Computed values

* OH-terminated amorphous SiO2 (4.1 OH nm⁻²), band of the symmetric N-C stretch of CH3 bonded to N (one mode per cell) at the reacting site before the step O-H* + O-SiMe2(NMe2)* → (O)2SiMe2* + HNMe2 (earlier: SiMe2(NMe2)2 binds at O-H and loses NMe2 as HNMe2), cell area 1.5 nm²: rev-vdW-DF2 (remark: one small patch, and a learned potential made the glass) mean length of the stretching bonds 1.474 Å